Within DFT (r2SCAN), cadmium monosulfide (CdS) in P63mc (wurtzite, uniaxial tension along [2-1-10], all other stress components relaxed) is found to have a transverse strain along [0001] at 20% tensile strain of -6.5 %, a transverse strain along [0001] at 20.6% tensile strain of -6.7 % and a transverse strain along [0001] at 21.2% tensile strain of -6.9 %.
Within DFT (r2SCAN), zinc telluride (ZnTe) in F-43m (under [100] uniaxial tensile stress) (remark: past the first instability in r2SCAN) is found to have a strain perpendicular to both the pulling direction and [010] at 45% axial extension of -8.4 % and a strain perpendicular to both the pulling direction and [010] at 47.5% axial extension of -9.5 %.
Within DFT (r2SCAN), an ordered alloy with tin at a site fraction x = 1/8 on the gallium sublattice of gallium monoarsenide (GaAs) in F-43m (cell formula Ga7SnAs8, SG F-43m, charge 0, tensile axis [111], other σ_ij = 0) is found to have a strain perpendicular to both the pulling direction and [1-10] at 1% axial extension of -0.3 %, a strain perpendicular to both the pulling direction and [1-10] at 2.5% axial extension of -0.7 %, a strain perpendicular to both the pulling direction and [1-10] at 5% axial extension of -1.2 %, a strain perpendicular to both the pulling direction and [1-10] at 7.5% axial extension of -1.6 %, a strain perpendicular to both the pulling direction and [1-10] at 10% axial extension of -1.9 % and a strain perpendicular to both the pulling direction and [1-10] at 12.5% axial extension of -2.2 %.
Within DFT (r2SCAN), WC in P-6m2 (WC-type structure, in tension along [0001], other stresses relaxed) (remark: past the first instability in r2SCAN) is found to have a strain perpendicular to both the pulling direction and [2-1-10] at 15% axial extension of -2.1 %, a strain perpendicular to both the pulling direction and [2-1-10] at 17.5% axial extension of -2.4 %, a strain perpendicular to both the pulling direction and [2-1-10] at 20% axial extension of -2.7 %, a strain perpendicular to both the pulling direction and [2-1-10] at 22.5% axial extension of -3.1 %, a strain perpendicular to both the pulling direction and [2-1-10] at 25% axial extension of -3.5 % and a strain perpendicular to both the pulling direction and [2-1-10] at 27.5% axial extension of -3.9 %.
An ordered alloy with Zr on 1 of 8 Ti sites in TiN in Fm-3m (neutral Ti7ZrN8 cell of symmetry Fm-3m, in tension along [100], other stresses relaxed) was studied in DFT (r2SCAN), where its transverse strain along [010] at 15% tensile strain equals -2.1 %, its transverse strain along [010] at 17.5% tensile strain equals -2.5 % and its transverse strain along [010] at 20% tensile strain equals -2.7 %.